Simulation summary

With LAK with a full core hole on r²SCAN geometries, we obtain for an O atom (neighbours Ga at 1.84 Å (which has 4 O), Zn at 2.00 Å (4 O), Zn at 2.10 Å (5 O), Zn at 2.22 Å (5 O)) in amorphous InGaZnO4 (no defects, quench #5, broadening = 1 eV, energy calibrated to expt. ZnO peak) (remark: not checked against measurements; a learned potential made the glass) an absolute height of the 1st of 3 peaks in the oxygen K-edge absorption spectrum of 1.34 Mb, an absolute height of the 2nd of 3 peaks in the oxygen K-edge absorption spectrum of 0.50 Mb and an O K-edge XANES peak cross-section (peak 3 of 3) of 0.39 Mb.